Simulation summary

LAK on r2SCAN geometries predicts that a Ga atom (bonded to 4 O; 3.68 Å from the defect) at an O vacancy holding one H (charge -1; as H on metal; the missing O was bonded to 2 In and 1 Zn; nearest metals In at 1.6 Å, In at 1.8 Å, Zn at 2.2 Å, Zn at 2.6 Å and In at 3.4 Å) in low-density a-InGaZnO₄ (ρ = 5.24 g/cm³) (remark: such values missed their lab check; a learned potential made the glass; metals trap two of the electrons, and in HSE06 such forms are almost never as stable as charge +1; the sign means little, as η is near 1) has a quadrupole interaction constant C_Q of the ⁷¹Ga nucleus of -7.6 MHz. RPBE//rev-vdW-DF2 predicts that HCN(a) → CN(a) + H(a) on the Ru(101̄1) facet (remark: not checked against measurements) has a Δ_rE for separately adsorbed species of -0.34 eV. LAK + Boltzmann transport gives fcc Rh(111) with an ordered adlayer of one H atom per primitive surface cell (primitive surface cell) (remark: the same calculation in r2SCAN missed its lab check; the layer's order was imposed; the layer has no moiré or disorder to scatter from) a 1 - p (0 for a specular surface) of 0.569 and a thickness-normalized surface resistivity contribution, Δρ·t per surface, thick film of 2.95 μΩ cm nm. HISS + transition-state theory with r2SCAN prefactors predicts that O-site vacancy in amorphous quaternary In–Ga–Zn–O, In:Ga:Zn = 4:1:1 (structure 1, 174 atoms per cell) (remark: a learned potential made the glass; not checked against measurements; the highest saddle's energy is only estimated) has an Arrhenius E_a of defect diffusivity D, charge +2, 100–400 °C of 1.71 eV and a log10 of the frequency factor D_0 for diffusion in cm²/s, charge +2, 100–400 °C of -1.2.